First-principles data

| formula | space group | case | method | remark | mean electron mass [m_e] |
|---|---|---|---|---|---|
| MgPb3S2SeTe | I4mm | - | PBEsol | - | 0.20 |
| InAl2As3 | Cm | - | r²SCAN | - | 0.10 |
| AlAsS4 | I-4, tetragonal | - | HSE06 | - | 0.78 |
| In2S3 | Cm | sheet, 1 layer | rVV10 | doubtful | 0.41 |
| Pb8S2Te5Se | P2/m, monoclinic | - | PBEsol | doubtful: the gap is so narrow that the bands may be inverted | 0.12 |
| W4MoS6Te4 | Cm, monoclinic | two-dimensional crystal, 1-layer | rVV10 | - | 0.79 |
| SiGeS4 | P21, monoclinic | - | PBEsol+D3(BJ) | - | 0.97 |
| Ti2FePtSb2 | I-42d, tetragonal | - | r²SCAN+rVV10 | doubtful | 0.68 |
| CaMg3Mo4O16 | C2, monoclinic | - | MS2 | - | 3.03 |
| Cs3TcO4 | I-42m | - | r²SCAN | - | 1.23 |
| Ca3S5O | Imm2, orthorhombic | - | HISS | - | 0.39 |
| Ra2AsI | R-3m, rhombohedral | - | HSE06 | doubtful | 0.19 |
| AgZnCdAlS4 | I-4, tetragonal | - | PBEsol | - | 0.18 |
| SrYCuSe3 | P21/m, monoclinic | - | r²SCAN | - | 0.50 |
| Ag2GeS3 | Cc, monoclinic | - | EV93 | - | 0.21 |
| Ba3Sr3BiSb2Cl3 | Cm, monoclinic | - | HISS | doubtful | 0.45 |
| AgZnVO4 | I-4 | - | mBEEF | - | 1.44 |
| Sr2PbSnO6 | P21/c, monoclinic | - | HISS | - | 0.38 |
| GdSI | Pmmn, orthorhombic | two-dimensional crystal, 1-layer | r²SCAN+D3(BJ) | - | 5.55 |
| Ca2PbBr6 | C2/m | sheet, 2 layers | r²SCAN+D3(BJ) | - | 0.71 |
| AuGaS2 | Cc, monoclinic | - | r²SCAN | - | 0.39 |
| MgPb2I6 | C2/m, monoclinic | - | r²SCAN+D3(BJ) | - | 0.42 |
| MgLa2PtO6 | P21/c, monoclinic | - | r²SCAN+D3(BJ)-ATM | doubtful | 1.76 |
| β-cobalt(II) pyroarsenate | - | - | r²SCAN | doubtful | 7.99 |
| BaPb2Nb2O8 | R3m, rhombohedral | - | PBEsol | - | 1.16 |
| Sn4SSe7 | Cm, monoclinic | two-dimensional crystal, 2 layers thick | HSE06+D3(BJ) | doubtful | 0.31 |
| CsAlTe2 | C2/c, monoclinic | - | MS0 | - | 0.70 |
| BaMgO2 | P4/nmm | - | r²SCAN+D4 | - | 0.52 |
| Sr2NbSbO7 | Cm, monoclinic | - | PBEsol | doubtful | 0.74 |
| Be2SnGeP4 | I-4 | - | HSE06 | - | 0.35 |
| Ba2OHI | C2/m | - | r²SCAN+D3(BJ)-ATM | - | 1.17 |
| Cs3KLi2Sb2 | Pm, monoclinic | - | PBEsol | - | 0.19 |